| formula | space group | case | theory | calculated VBM–CBM gap [eV] |
|---|---|---|---|---|
| Rb2GeClBr3 | Immm | - | DFT-LDA | 1.3 |
| (10$\bar{1}$1)-oriented Sc$_3$Zr$_2$N$_4$ surface | No. 166 | 8.3 Å film | HSE | 0.0 |
| TaMo | C2/m | (100) surface, 15.9 Å film | HSE | 0.0 |
| CdZnS$_2$ | No. 33 | - | r²SCAN | 2.1 |
| Zn6S5Te | C2 | (100) surface, 17.4 Å film | HISS | 3.3 |
| Sr3PtAlIn2Sn2 | Amm2 | - | r²SCAN | 0.0 |
| KNa$_7$O$_4$ | No. 156 | - | B3PW91 | 2.1 |
| (1 0 0)-oriented AuAg$_5$Zn$_6$ surface | No. 12 | 13.5 Å film | HSE | 0.0 |